Simulation summary

| formula | functional | remark | result |
|---|---|---|---|
| reaction of adsorbed cyclo[C(CH<sub>2</sub>CH<sub>2</sub>)CH(O)CHCHCHCH] with adsorbed O to adsorbed cyclo[C(CH<sub>2</sub>CH)CH(O)CHCHCHCH] and OH on Ru(10-11) | harmonic transition-state theory on r2SCAN+rVV10//rev-vdW-DF2 | the same calculation in rev-vdW-DF2 missed its lab check on barriers | log10 of the forward rate constant in s⁻¹ (200 °C, per site at unit coverages) -0.2; log10 of the forward rate constant in s⁻¹ (300 °C, per site at unit coverages) 2.2; log10 of the forward rate constant in s⁻¹ (400 °C, per site at unit coverages) 3.8; log10 of the backward rate constant in s⁻¹ (300 °C, per site at unit coverages) 3.6 |
| reaction IrH(PF<sub>3</sub>)<sub>4</sub>(a) → Ir(PF<sub>3</sub>)<sub>4</sub>(a) + H(a) on IrSi(011), Si termination, b < a < c axis convention | harmonic transition-state theory on r2SCAN+rVV10//rev-vdW-DF2 | the same calculation in rev-vdW-DF2 missed its lab check on barriers; the barrier may be too low, as DFT didn't follow the whole path | log10 of the forward rate constant in s⁻¹ (200 °C) 11.0; log10 of the forward rate constant in s⁻¹ (300 °C) 11.4; log10 of the forward rate constant in s⁻¹ (400 °C) 11.6; log10 of the backward rate constant in s⁻¹ (300 °C, per site at unit coverages) 5.1; log10 of the reaction probability per collision from the gas (300 °C) 0.0 |
| loss of one Cl atom from adsorbed BCl<sub>3</sub> to the Mo(321) surface, leaving BCl<sub>2</sub>* and Cl* | harmonic transition-state theory on optB88-vdW//rev-vdW-DF2 | the same calculation in rev-vdW-DF2 missed its lab check on barriers; a reactant or product has no intact minimum | log10 of the forward rate constant in s⁻¹ (200 °C) 12.5; log10 of the forward rate constant in s⁻¹ (300 °C) 12.5; log10 of the forward rate constant in s⁻¹ (400 °C) 12.6; log10 of the reaction probability per collision from the gas (300 °C) 0.0 |
| surface reaction SiH<sub>4</sub>* + Br* → SiH<sub>3</sub>* + HBr* on the Si-terminated NbSi<sub>2</sub>(10-12) surface | harmonic transition-state theory on optB88-vdW//rev-vdW-DF2 | the same calculation in rev-vdW-DF2 missed its lab check on barriers; the surface itself rearranges; a lower path, on which other bonds change too, may exist; only an estimate, as no saddle converged | log10 of the forward rate constant in s⁻¹ (200 °C, per site at unit coverages) -4.8; log10 of the forward rate constant in s⁻¹ (300 °C, per site at unit coverages) -1.6; log10 of the forward rate constant in s⁻¹ (400 °C, per site at unit coverages) 0.7; log10 of the backward rate constant in s⁻¹ (300 °C, per site at unit coverages) 6.9 |